formula	symmetry	functional	volumetric mass density [g/cm3]	formation energy ΔE_cp relative to the most competing phases [meV/atom]	Fermi-level density of states [per eV per atom]
Nd2Ge3Te5Se5	Pmn21	vdW-DF3-opt2	6.26	44	0.15